Calculated properties

Calculations on Co3Ga2Ti (space group P-3m1) with r2SCAN meta-GGA yield a maximum local magnetic moment of 1.11 μ_B, a μ0M of 0.00 T, a Fermi-level spin polarization magnitude of 0.00 % and an energetic preference for ferromagnetism over the lowest-lying alternative ordering of -37 meV per magnetic atom.
Calculations on Al5Cu5Pr2 (space group Pmmm) with r2SCAN, from the optical spectrum yield a free-carrier plasma frequency ωp of 4.60 eV.